DFT results

Formula	Symmetry	Functional	Minimum energy separation to the next conduction band for states near the CBM [eV]	Lightest principal electron mass [m₀]	Effective electron mass m$_n$* in the direction of largest mass [m₀]	Energy of the lowest opposite-spin conduction state above the conduction band minimum [eV]	Splitting between the lowest and next conduction bands at the conduction band minimum [eV]	Minimum VB1–VB2 splitting over states near the VBM [eV]
LiAlS2	R-3m	r²SCAN+rVV10	1.94	0.37	1.84	0.00	2.04	0.00
CaMgS$_2$	R-3m	r²SCAN+rVV10	1.56	0.45	0.46	0.00	1.59	0.05